DFT results

We ran r²SCAN+U on lead chromium fluoride (Pb₂CrF₇) (P2₁/c) and found that its elastic shear modulus is 10.9 GPa, its E is 29.8 GPa, its Poisson's ratio is 0.36, its volumetric mass density is 6.83 g cm⁻³, its B is 22.3 GPa and its A_U is 26.
We ran r2SCAN on Ca2BiIrO6 (R-3) and found that its elastic shear modulus is 51.3 GPa, its E is 136 GPa, its Poisson's ratio is 0.32, its volumetric mass density is 7.09 g cm⁻³, its B is 123 GPa and its A_U is 0.73.